Calculated properties

At the r2SCAN level, Ti2MnIn (space group P4/mmm) shows a fractional change in magnetic moment per fractional change in volume of 2.35 and a bulk modulus of 89.2 GPa. According to r2SCAN, Mn (space group Im-3m) has a fractional change in magnetic moment per fractional change in volume of 0.56 and a bulk modulus of 80.8 GPa. As measured, Mn (I-43m) has a bulk modulus of 123.56 GPa (298 K). At the r2SCAN level, In2Ti5Sc (space group Amm2) shows a fractional change in magnetic moment per fractional change in volume of 0.86 and a bulk modulus of 91.0 GPa. According to r2SCAN, Ti4ZrN2 (space group R-3m) has a fractional change in magnetic moment per fractional change in volume of 1.93 and a bulk modulus of 151 GPa. At the r2SCAN level, Al3Ir2CoZrHf2 (space group Amm2) shows a fractional change in magnetic moment per fractional change in volume of 1.27 and a bulk modulus of 165 GPa. At the r2SCAN level, Ni4Cu4Zn (space group I4/mmm) shows a fractional change in magnetic moment per fractional change in volume of 3.66 and a bulk modulus of 182 GPa. According to r2SCAN, LaYFe2Ge4 (space group Pm) has a fractional change in magnetic moment per fractional change in volume of 1.53 and a bulk modulus of 87.7 GPa. At the r2SCAN level, Mn5CrNb2B2 (space group P4/mbm) shows a fractional change in magnetic moment per fractional change in volume of 2.70 and a bulk modulus of 132 GPa. At the r2SCAN level, RhNi5Fe6 (space group Cmmm) shows a fractional change in magnetic moment per fractional change in volume of 0.56 and a bulk modulus of 194 GPa. At the r2SCAN level, CuFeCrS4 (space group P4122) shows a fractional change in magnetic moment per fractional change in volume of 1.10 and a bulk modulus of 95.1 GPa. At the r2SCAN+rVV10 level, Sr8NiZn2 (space group C2/m) shows a fractional change in magnetic moment per fractional change in volume of -0.35 and a bulk modulus of 14.5 GPa. According to r2SCAN, Pd12CrV3 (space group P4/mmm) has a fractional change in magnetic moment per fractional change in volume of 1.05 and a bulk modulus of 176 GPa. At the r2SCAN level, IrCoHfMg (space group F-43m) shows a fractional change in magnetic moment per fractional change in volume of 2.19 and a bulk modulus of 154 GPa. At the r2SCAN level, PdCsF6 (space group R-3m) shows a fractional change in magnetic moment per fractional change in volume of 0.01 and a bulk modulus of 16.8 GPa. At the r2SCAN level, HfTa2Fe9 (space group R-3m) shows a fractional change in magnetic moment per fractional change in volume of 1.11 and a bulk modulus of 181 GPa. According to r2SCAN, ScHfAl2 (space group Cmmm) has a fractional change in magnetic moment per fractional change in volume of 1.88 and a bulk modulus of 98.2 GPa. At the r2SCAN level, CuMg3Ba (space group Pm-3m) shows a fractional change in magnetic moment per fractional change in volume of 0.38 and a bulk modulus of 32.8 GPa. According to r2SCAN, Ta4Nb4V (space group I4/mmm) has a fractional change in magnetic moment per fractional change in volume of 3.41 and a bulk modulus of 179 GPa. At the r2SCAN+rVV10 level, MoV4Se9S (space group R3m) shows a fractional change in magnetic moment per fractional change in volume of 0.48 and a bulk modulus of 34.3 GPa. According to r2SCAN, CaY2Ni9 (space group R3m) has a fractional change in magnetic moment per fractional change in volume of 1.94 and a bulk modulus of 135 GPa. At the r2SCAN+rVV10 level, Ti5MnTe10 (space group P-1) shows a fractional change in magnetic moment per fractional change in volume of 2.01 and a bulk modulus of 35.8 GPa. According to r2SCAN, V14MoRh (space group P4/mmm) has a fractional change in magnetic moment per fractional change in volume of 21.9 and a bulk modulus of 194 GPa. According to r2SCAN, CoRh2Ir8 (space group C2/m) has a fractional change in magnetic moment per fractional change in volume of 1.54 and a bulk modulus of 338 GPa. According to r2SCAN, Rh2CoLa8 (space group C2/m) has a fractional change in magnetic moment per fractional change in volume of 4.27 and a bulk modulus of 24.9 GPa.